First-principles data

[HSE06] monoclinic Pt4S2SeOTe4 (space group Cm, monoclinic) (remark: doubtful: it includes the strain energy of another functional's geometry): energy of formation = -0.33 eV/atom
[LDA] hexagonal CaAu3SnGe (space group P-6m2, hexagonal) (remark: doubtful: it includes the strain energy of another functional's geometry): energy of formation = -0.30 eV/atom